{"compound": "In4GaAsBi4", "space_group": "Imm2", "method": "PET-OMat-S (machine-learned potential)", "K0 [GPa]": 33}
{"compound": "Ba3ZnCdSb4", "space_group": "#8", "method": "GGA-PBEsol", "K0 [GPa]": 36}
{"compound": "Ca4SbTe2Cl", "space_group": "#139", "method": "PET-MAD-S 1.6 (machine-learned potential)", "K0 [GPa]": 35}
{"compound": "Zn7Se2Te5", "space_group": "#160", "method": "PET-MAD-S 1.6 (machine-learned potential)", "K0 [GPa]": 50}
{"compound": "AuCu4Ag", "space_group": "#216", "method": "HSE", "K0 [GPa]": 118}
{"compound": "Pt4Si3Ge5", "space_group": "#215", "method": "GGA-PBEsol", "K0 [GPa]": 142}
{"compound": "Cs2PtF6", "space_group": "#225", "method": "GGA-PBEsol", "K0 [GPa]": 17}
{"compound": "MgCd2HgS2Se2", "space_group": "#6", "method": "GGA-PBEsol", "K0 [GPa]": 55}
{"compound": "RuNO2F6", "space_group": "Cmmm", "method": "HSE06+D3(BJ)", "K0 [GPa]": 15}
{"compound": "Au2AgPdIn2", "space_group": "#5", "method": "r²SCAN", "remark": "doubtful: the cells may differ in a second way, such as a distortion that only some of them made, so their differences needn't come from the stated change", "K0 [GPa]": 109}
{"compound": "Li2CuSbS4", "space_group": "#82", "method": "SevenNet-l3i5 (machine-learned potential)", "K0 [GPa]": 33}
{"compound": "NbHfC", "space_group": "#156", "method": "PET-MAD-S 1.6 (machine-learned potential)", "remark": "doubtful: the cell is unstable against strain in DFT", "K0 [GPa]": 166}
{"compound": "ZnIn2SnSb4", "space_group": "#121", "method": "LDA", "K0 [GPa]": 48}
{"compound": "Nb6RhAu", "space_group": "Pm-3", "method": "SevenNet-l3i5 (machine-learned potential)", "K0 [GPa]": 199}
{"compound": "Ni2CuIn", "space_group": "P4/mmm", "method": "SevenNet-l3i5 (machine-learned potential)", "K0 [GPa]": 145}
{"compound": "V6IrGe", "space_group": "Pm-3", "method": "PET-OMat-S (machine-learned potential)", "K0 [GPa]": 201}